Compound  Space group  Functional  Unscreened plasma energy of free electrons [eV]  Sunlight absorbed by an opaque piece [%]  Daylight through a 10 nm film [%]  Mean interband ε2 from 800 to 2500 nm
intermetallic ZrFe4Al  F-43m, no. 216  DFT-r2SCAN  3.24  40  21  51